Simulation summary

Formula & Space group & Functional & Remark & Elastic constant C11 [GPa] & Elastic constant C12 [GPa] & Elastic constant C13 [GPa] & Elastic constant C33 [GPa] & Elastic constant C44 [GPa] \\
\hline
La$_{3}$Lu$_{2}$O$_{9}$Y & No. 156 & MACE-MPA-0 (machine-learned potential) & - & 183.7 & 140.8 & 85.31 & 154.5 & 62.24 \\
Ta3PdPt2 & P4/mmm & EAM (force field) & doubtful: it relaxed to a cell whose proportions differ from the given one's by over 8% & 341.4 & 76.97 & 141.9 & 244.9 & 42.62 \\
CsNbO3 & R3m & HSE06 & doubtful: the cell is unstable against strain in DFT & 130.8 & 35.88 & 3.10 & 138.3 & 1.94 \\
HKO & No. 160 & PBEsol & doubtful: the cell is unstable against strain in DFT & 32.90 & 35.01 & 14.74 & 22.88 & 16.90 \\